Q: What does rev-vdW-DF2 give for the band of the O-H stretch of weakly hydrogen-bonded OH bonded to Si (one mode per cell) at the reacting site before the step O-HfCl3* + NH3 → O-HfCl2(NH2)* + HCl (earlier: HfCl4 binds at O-H and loses Cl as HCl) on α-cristobalite SiO2(101) with 4.9 single silanols per nm² (1.6 nm² cell)?
A: The mean length of the stretching bonds is 0.974 Å.